MnTa2Si4N9 (space group P3m1, No. 156) by r2SCAN → plasma frequency anisotropy ωp,mid/ωp,max along the principal axes 1, fraction of incident solar radiation absorbed by a flat surface 76 %, daylight transmittance at a film thickness of 200 nm 22 %, Q_LSP (−ε′/ε″) at 555 nm 0.00, R at 555 nm 21 %, 555 nm reflectivity contrast between light polarizations 1 points
Ga3Si6P3N16 (space group P1, No. 1), (101)-oriented surface by r2SCAN (remark: may be polar) → γ_surf 2.4 J/m²